Computed values

monoclinic Bi4Mn4CaBa (space group Pm)
functional: DFT-r2SCAN
remark: not the ground state
bulk modulus B0: 41 GPa

rhombohedral Ni3Se2 (space group R32), (0001) surface, 19.0 Å film
functional: DFT-HSE06
calculated bandgap energy: 0.00 eV

VPt (space group P4/mmm), (101) surface, 15.4 Å film
functional: DFT (LDA)
remark: doubtful: it includes the strain energy of another functional's geometry
E_surf: 2.82 J/m^2

tetragonal Sn2Cu5Sc (space group P4/mmm), neutral Sn vacancy (V_Sn) (12-fold site), 32-atom host supercell, chemical potentials taken from the elemental phases
functional: DFT-PBEsol
formation energy E_f: 2.60 eV

cubic PtFe4Hf (space group F-43m), neutral Pt vacancy (V_Pt), cell size N_atoms = 24
functional: MS-B86bl
density of states N(E) averaged over approximately EF ± 0.4 eV: 0.850 states/eV per atom
spin polarisation of the electronic states near the Fermi level: -37.54 %
highest spin magnetic moment among all atomic sites: 2.470 μ_B

trigonal GaZn2Ca3 (space group P-3m1), (11-20) surface plane, 7.7 Å thin film
functional: BEEF-vdW
WF: 3.43 eV

W2Mo4C5Si (space group P3m1), Ga substituting for Si, 1 in 4
functional: DFT-r2SCAN
ΔE_sub: 0.11 eV

orthorhombic Nb2MgS4 (space group Pnnm), (1 0 0) surface plane, 14.3 Å thin film
functional: TASK
ionisation energy: 4.23 eV

orthorhombic ordered Ga0.25Al0.75Sb (space group Pmm2), substitutional As on the Sb site (As_Sb) (next to 3 Al and 1 Ga), substitution level 1/16
functional: PET-OMAD-S (machine-learned potential)
ΔE_sub: -0.43 eV

orthorhombic Pd3Ti2 (space group Cmcm), (1 0 0) surface plane, 14.1 Å thin film
functional: DFT-HSE06
density of states N(E) averaged over approximately EF ± 0.2 eV: 0.679 states/eV per atom

tetragonal Au3Ni4 (space group I4/mmm), (1 0 1) surface plane, 8.2 Å thin film
functional: r2SCAN+rVV10
remark: doubtful: it includes the strain energy of another functional's geometry
E_surf: 1.83 J/m^2

orthorhombic ordered Ba0.5Sr0.5Au2 (space group Immm), (1 0 0) surface plane, 7.1 Å thin film
functional: r2SCAN+SOC
WF: 3.25 eV

rhombohedral PtIrBa6 (space group R-3), (11-20) surface plane, 11.4 Å thin film
functional: DFT-r2SCAN
density of states N(E) averaged over approximately EF ± 0.2 eV: 0.945 states/eV per atom

SrAuIn (space group Pnma), (100) surface, 15.3 Å film
functional: DFT-PBEsol
density of states N(E) averaged over approximately EF ± 0.2 eV: 0.566 states/eV per atom

rhombohedral NiSr2Ge (space group R3m), neutral Sr vacancy (V_Sr) (site 1 of 2), cell size N_atoms = 28
functional: DFT-PBEsol
density of states N(E) averaged over approximately EF ± 0.4 eV: 0.856 states/eV per atom

VSe5, substitutional Nb on the vanadium site (Nb_V) in a sheet, substitution level 1/6
functional: DFT-PBEsol
remark: doubtful
density of states N(E) averaged over approximately EF ± 0.4 eV: 0.316 states/eV per atom

orthorhombic Zn2MgO3 (space group Pmn21)
functional: DFT-HSE06
atomic volume: 11.9 Å3/atom

tetragonal CrTa2 (space group I4/mmm), (0 0 1) surface plane, 9.7 Å thin film
functional: HISS
WF: 4.26 eV

monoclinic GaTaO4 (gallium tantalate) (space group C2/m), (1 0 0) surface plane, 6.0 Å thin film
functional: DFT-r2SCAN
E_surf: 1.92 J/m^2

trigonal Al3AuY3Si2 (space group P31m), neutral Al vacancy (V_Al), 54-atom host supercell, chemical potentials taken from the elemental phases
functional: TM
remark: doubtful: it includes the strain energy of another functional's geometry
formation energy E_f: 1.13 eV

GdPdTl (space group P-62m), (10-10) surface, 6.7 Å film
functional: DFT-PBEsol
E_surf: 1.28 J/m^2

rhombohedral ordered Mg0.2Hg0.8Te (space group R3m), (0 1 0) surface plane, 4.6 Å thin film
functional: DFT-HSE06
calculated bandgap energy: 2.19 eV

HfZrTaS6 (space group Cm), sheet, 2 layers
functional: rev-vdW-DF2
remark: doubtful
WF: 5.48 eV

tetragonal CaRb2Cl2I2 (space group I4/mmm)
functional: DFT-r2SCAN
unit-cell parameter a: 5.379 Å
unit cell dimension c: 18.59 Å

tetragonal Pd2Mo (space group I4/mmm)
functional: HSEsol
density of states N(E) averaged over approximately EF ± 0.4 eV: 0.578 states/eV per atom

La2AlGa (space group Cmcm)
functional: HSE12s
atomic volume: 26.2 Å3/atom

orthorhombic CuSc2Y (space group Cmcm), (1 1 0) surface plane, 4.2 Å thin film
functional: DFT-HSE06
remark: doubtful: it includes the strain energy of another functional's geometry
E_surf: 1.37 J/m^2

hexagonal PdLaSi (space group P63/mmc)
functional: DFT-r2SCAN
unit-cell parameter a: 4.239 Å
unit cell dimension c: 8.698 Å
volumetric mass density: 6.708 g/cc
avg. NN distance rNN: 2.723 Å
minimum interatomic distance: 2.447 Å

BaMnCoP2 (space group I-4m2), (100) surface, 7.6 Å film
functional: r2SCAN+rVV10
remark: doubtful
density of states N(E) averaged over approximately EF ± 0.2 eV: 0.318 states/eV per atom
spin polarisation of the electronic states near the Fermi level: 18.88 %
highest spin magnetic moment among all atomic sites: 3.573 μ_B

trigonal CrMoC2 (space group P-3m1), substitutional Mn on the Cr site (Mn_Cr) (site 1 of 2), substitution level 1/8
functional: DFT-PBEsol
density of states N(E) averaged over approximately EF ± 0.4 eV: 0.463 states/eV per atom

hexagonal AuMn4C2As (space group P-6m2), (11-20) surface plane, 7.4 Å thin film
functional: HSE12s
remark: doubtful: it includes the strain energy of another functional's geometry
E_surf: 0.73 J/m^2

CePt4In (space group F-43m)
functional: DFT-r2SCAN
unit-cell parameter a: 7.621 Å
volumetric mass density: 15.53 g/cc
avg. NN distance rNN: 2.841 Å
mean separation ⟨d⟩ between cerium and its 16 closest neighbors: 3.196 Å